Simulation summary

[MACE-MPA-0 (machine-learned potential)] BaCaTi2O6 [Pmm2], +1.2% biaxial strain in the (100) plane: strain energy per atom = 1.753 meV per atom, average in-plane stress (σ_xx + σ_yy)/2 (tensile > 0) = 1.754 GPa
[r2SCAN+D3(BJ)] rhombohedral TiNBr [R-3m, No. 166], +1.5% biaxial strain in the (0001) plane, other dimensions held: strain energy per atom = 4.945 meV per atom, average in-plane stress (σ_xx + σ_yy)/2 (tensile > 0) = 3.364 GPa
[r²SCAN] monoclinic Sn2Ca4S3O5 [Pm, No. 6], +1% biaxial strain in the (001) plane: strain energy per atom = 1.461 meV per atom, average in-plane stress (σ_xx + σ_yy)/2 (tensile > 0) = 1.504 GPa
[rigid-ion Morse (force field)] cassiterite (SnO2), -3% biaxial strain in the (100) plane: strain energy per atom = 22.87 meV per atom, average in-plane stress (σ_xx + σ_yy)/2 (tensile > 0) = -10.43 GPa
[SevenNet-0 (machine-learned potential)] rhombohedral Ru3VNbSi2 [R3m, No. 160], +1% biaxial strain in the (0001) plane: strain energy per atom = 2.270 meV per atom, average in-plane stress (σ_xx + σ_yy)/2 (tensile > 0) = 2.356 GPa
[MACE-MPA-0 (machine-learned potential)] A15 IrNb3, -2.4% biaxial strain in the (111) plane: strain energy per atom = 18.67 meV per atom, average in-plane stress (σ_xx + σ_yy)/2 (tensile > 0) = -7.099 GPa
[rigid-ion Morse (force field)] Li2O [Pnma], +3% biaxial strain in the (100) plane, other dimensions held: strain energy per atom = 8.869 meV per atom, average in-plane stress (σ_xx + σ_yy)/2 (tensile > 0) = 5.424 GPa
[rVV10] rhombohedral In4Te2SeS [R3m, No. 160], +1.5% biaxial strain in the (0001) plane: strain energy per atom = 2.531 meV per atom, average in-plane stress (σ_xx + σ_yy)/2 (tensile > 0) = 0.802 GPa
[PET-OMat-S (machine-learned potential)] hexagonal Fe6TiGe4Si2 [P6/mmm, No. 191], +3% uniaxial strain along [1-100], other dimensions held: strain energy per atom = 8.038 meV per atom, uniaxial stress (tension positive) = 6.559 GPa
[r²SCAN] cubic InYb3C [Pm-3m, No. 221], -1.5% uniaxial strain along [111]: strain energy per atom = 1.035 meV per atom
[r²SCAN] monoclinic GaIn3P3Sb [Cm, No. 8], +1.5% uniaxial strain along [010]: strain energy per atom = 1.457 meV per atom, uniaxial stress (tension positive) = 1.198 GPa
[MACE-MPA-0 (machine-learned potential)] monoclinic BaSeP2O8 [C2/m, No. 12], -4.5% biaxial strain in the (001) plane: strain energy per atom = 26.37 meV per atom, average in-plane stress (σ_xx + σ_yy)/2 (tensile > 0) = -6.729 GPa
[r²SCAN] Sc4SiGeO10 [I-4m2], +3% shear strain between [110] and [001]: strain energy per atom = 3.227 meV per atom, shear stress τ = 2.663 GPa
[MACE-MPA-0 (machine-learned potential)] Hf2Nb3MoN6 [Amm2], -3% biaxial strain in the (001) plane, other dimensions held: strain energy per atom = 39.15 meV per atom, average in-plane stress (σ_xx + σ_yy)/2 (tensile > 0) = -20.88 GPa
[GGA-PBEsol] tetragonal Ga2Ti2Fe [P4/mbm, No. 127], +1.5% biaxial strain in the (001) plane (remark: doubtful): strain energy per atom = 4.202 meV per atom
[PET-MAD-S 1.6+D3(BJ) (machine-learned potential)] demicheleite-(Br) (BiSBr) [Pnma], +3.6% biaxial strain in the (010) plane: strain energy per atom = 8.020 meV per atom, average in-plane stress (σ_xx + σ_yy)/2 (tensile > 0) = 1.151 GPa
[r2SCAN+D3(BJ)] monoclinic Nb2FeS6 [Cm, No. 8], +1.6% uniaxial strain along [010]: strain energy per atom = 2.113 meV per atom, uniaxial stress (tension positive) = 2.303 GPa
[rigid-ion Morse (force field)] phenacite-type Zn2GeO4, -3% uniaxial strain along [0001], other dimensions held: strain energy per atom = 8.337 meV per atom, uniaxial stress (tension positive) = -6.841 GPa
[r²SCAN] TaP [I41md], +1.6% uniaxial strain along [110]: strain energy per atom = 4.839 meV per atom, uniaxial stress (tension positive) = 6.199 GPa
[GGA-PBEsol] rhombohedral Pb7SSe4Te2 [R-3m, No. 166], +1.6% uniaxial strain along [11-20], other dimensions held: strain energy per atom = 1.966 meV per atom, uniaxial stress (tension positive) = 1.363 GPa
[r²SCAN] tetragonal PdPt5Ta4 [P4/mmm, No. 123], +4.5% uniaxial strain along [100] (remark: doubtful): strain energy per atom = 24.31 meV per atom
[GGA-PBEsol] orthorhombic ordered Nb3In0.25Al0.75 [Pmmm, No. 47], +0.75% uniaxial strain along [010]: strain energy per atom = 0.300 meV per atom, uniaxial stress (tension positive) = 1.482 GPa
[PET-OMAD-S (machine-learned potential)] 21H-SiC [P3m1], +3% biaxial strain in the (0001) plane, other dimensions held: strain energy per atom = 31.61 meV per atom, average in-plane stress (σ_xx + σ_yy)/2 (tensile > 0) = 15.31 GPa
[r²SCAN] PbO2 [Pnma], +0.75% biaxial strain in the (010) plane: strain energy per atom = 0.673 meV per atom, average in-plane stress (σ_xx + σ_yy)/2 (tensile > 0) = 1.372 GPa